Calculated properties

We ran DFT-r2SCAN on tetragonal WSi2 in I4/mmm, tetragonal (C11b structure, uniaxial strain perpendicular to (001), in-plane lattice parameters fixed) (remark: past the first instability in r2SCAN) and found that its distance between the W-Si neighbours that the load stretches most (at 12% tensile strain) is 2.984 Å, its distance between the W-Si neighbours that the load stretches most (at 15% tensile strain) is 3.096 Å, its distance between the W-Si neighbours that the load stretches most (at 18% tensile strain) is 3.214 Å and its distance between the W-Si neighbours that the load stretches most (at 21% tensile strain) is 3.338 Å.